Simulation summary

ZnPdBaSb₂(110) surface (space group P4/nmm, No. 129), t_film = 9.5 Å by PET-MAD-S 1.6 (machine-learned potential) → surface energy γ 0.63 J/m²
BaSr2Au3In9 (space group Fmm2) by PET-OMAD-S (machine-learned potential) → enthalpy of formation -0.48 eV atom⁻¹
Li₈N₂Te (space group I4₁md, No. 109), Br replacing Te, 1-in-4 replacement by WC (remark: doubtful: the moment doesn't fit the electron count, so bands are partly filled on this k-mesh) → total spin magnetic moment of the cell 0.878 μB, max. atomic spin moment ms 0.115 μB
triclinic TaBiO₄, Cr replacing Bi (site 1 of 2), 1-in-4 replacement by r2SCAN (remark: doubtful: differences from other cells or methods may come from unequal k-meshes, smearings or other settings) → max. atomic spin moment ms 2.583 μB